Calculated properties

Al2O4Sn (Ama2) | r²SCAN (remark: the crystal is unstable) | energy to give off O2: 4.46 eV per molecule
Ba2Bi2O5 (P21/c) | r²SCAN | energy to give off O2: 5.05 eV per molecule | mass that the first step gives off as O2: 2.1 %